First-principles data

crystal; space group; functional; Debye temperature ΘD from the average sound velocity [K]
Li2BaSrSb2; P-3m1, trigonal; PBEsol; 255.7
Sc6IrAg5; Cmmm, orthorhombic; PBEsol; 272.0
Mo2WPt6Ni3; Cmmm, orthorhombic; EAM (force field); 214.3
Hf2Mo3Ge4; P21/c, monoclinic; PBEsol; 365.2
Hf4GaSi; I422, tetragonal; HSE06; 354.3
TlCdCrCl6; P312, trigonal; PBEsol; 157.7
In5GeSe3S; Cm, monoclinic; PET-OMat-S (machine-learned potential); 207.0
Sr3SiS; Imma, orthorhombic; r2SCAN; 222.6
Pb2HgF6; Immm, orthorhombic; PBEsol; 185.1
RbK3In4Sb4H4; R3m; PET-OMat-S (machine-learned potential); 170.0
Sc4SbTeS2; P2/m, monoclinic; r2SCAN; 396.1
Ge2Sb3O10; C2/m, monoclinic; SevenNet-l3i5 (machine-learned potential); 429.3
Ge5C3; I-42m, tetragonal; PET-OMAD-S+D3(BJ) (machine-learned potential); 565.0
Y3CuO6; P-1, triclinic; PBEsol; 489.9
AuAg2In; I-4m2, tetragonal; PBEsol; 185.4
Sc4GeBiTe2; P2/m, monoclinic; PBEsol; 294.0
Sc2CrC2; C2/m, monoclinic; MACE-MPA-0 (machine-learned potential); 581.9
Hf4O; Fdd2, orthorhombic; PBEsol; 303.0
LaScMn6Rh6P8; P-6m2; PET-OMat-S (machine-learned potential); 452.1
CaGaBSnO6; R3, rhombohedral; LDA; 480.3
Ti3Mo2Pt; Cmmm, orthorhombic; PBEsol; 361.5
NiAs-type NiPo; -; LDA; 229.2
GaNbO4; Pnc2, orthorhombic; PBEsol; 520.0
LiBa2Sr2B3N6; Fmmm, orthorhombic; PET-OMAD-S (machine-learned potential); 410.5